HSE06 run on zinc-blende SiGe in F-43m, Pd on Si's site, an ordered alloy, in its lowest form at each charge (remark: the same atoms are lower as another defect; the spin is unsure; a charge isn't stable at this strain; not checked against measurements) finished: thermodynamic transition level +1/0 above the valence band edge for -2% biaxial strain on (001), in the most stable defect orientation = -0.043 eV
HSE06 run on diamond cubic elemental silicon, gallium on a lattice site complexed with boron on a lattice site, in its lowest form at each charge (remark: the spin is unsure; it may have changed its form) finished: thermodynamic transition level 0/-1 above the valence band edge for -2% biaxial strain on (001), in the most stable defect orientation = 0.063 eV
HSE06 run on cubic boron nitride, boron vacancy complexed with a carbon substitutional on nitrogen, in its lowest form at each charge (remark: it may have changed its form; not checked against measurements) finished: thermodynamic transition level -1/-2 above the valence band edge for -2% biaxial strain on (001), in the most stable defect orientation = 2.766 eV